Calculated properties

Si-site vacancy in the interface region of SiO2 on a 4H-SiC(11-20) substrate, 0.7 Å into the 4H-SiC from interface 1, at a site bonded to 3 C + 1 O | HSE06 (remark: one site in one model; the defect moves or rebonds away from this site; its rebonding leaves an atom further out short of a bond; this method missed its lab check) | isotropic C-13 hyperfine coupling of the atom with the largest spin density, charge state -1 105.6 MHz